With transition-state theory on ωB97M-V//r2SCAN+rVV10, we obtain for bis(ethylcyclopentadienyl)ruthenium adsorbed on a full inhibitor layer of trimethoxy(propyl)silane (bound by Si(nPr)(OMe)3 + H* → SiC5H13O2* + CH4O; 2.8 per nm²), less one molecule per cell, on amorphous SiO2 film surface with an areal OH density of 4.1/nm² (1.45 nm² supercell, gas pressure 10 Pa) (remark: not checked against measurements; one patch of a glass that a learned potential made; the slab has a lower form; with estimated vibrations) a common logarithm of the fraction of sites occupied by the intact molecule at equilibrium at 250 °C, disregarding reactions of -6.3.
With transition-state theory on r2SCAN+rVV10, we obtain for (cyclopentadienyl)trimethoxohafnium adsorbed on a full inhibitor layer of aniline (bound by aniline → C6H6N* + ½ H2; 2.0 per nm²) on clean W(110) surface (1.48 nm² supercell, gas pressure 10 Pa) (remark: not checked against measurements; with estimated vibrations) a common logarithm of the fraction of sites occupied by the intact molecule at equilibrium at 250 °C, disregarding reactions of -4.5.
Calculations on bis(ethylbenzene)molybdenum adsorbed on a full inhibitor layer of acetylacetone (enol) (bound by Hacac + NH2* → C5H7O2* + NH3; 3.4 per nm²), less one molecule per cell, on a-Si3N4 slab terminated by NH2 (4.3 nm⁻²) and NH (4.3 nm⁻²) (1.16 nm² supercell, gas pressure 10 Pa) with transition-state theory on HSE06-D3(BJ)//r2SCAN+rVV10 (remark: not checked against measurements; crowded by its periodic images; one patch of a glass that a learned potential made; the slab has a lower form; with estimated vibrations) yield a common logarithm of the fraction of sites occupied by the intact molecule at equilibrium at 250 °C, disregarding reactions of -6.9.
With transition-state theory on rev-vdW-DF2//r2SCAN+rVV10, we obtain for MoF6 adsorbed on bare Ru(0001) (1.01 nm² cell, gas at 10 Pa) (remark: this method missed its lab check on desorption) a common logarithm of the fraction of sites occupied by the intact molecule at equilibrium at 250 °C, disregarding reactions of -0.2.